## a shorted capacitor of wurtzite Ga0.67Sc0.33N (0001) between Ti-ended TiC(111) electrodes, 8 cation planes thick, ordered alloy with zigzag chains of the rarer cation, rock-salt TiC strained to fit the film, single domain, at the interface that the polarization points away from
r2SCAN+rVV10 results
remark: not checked against measurements; the electrode is strained by up to 6.3%; an interface reacted
number of contacts per unit area between film N and electrode Ti atoms: 31.7 per nm²
d_min(N_film–Ti_electrode): 2.03 angstrom
avg. contact length, film N to electrode Ti: 2.11 angstrom
number of contacts per unit area between film Ga and electrode Ti atoms: 14.1 per nm²
d_min(Ga_film–Ti_electrode): 2.53 angstrom
avg. contact length, film Ga to electrode Ti: 2.82 angstrom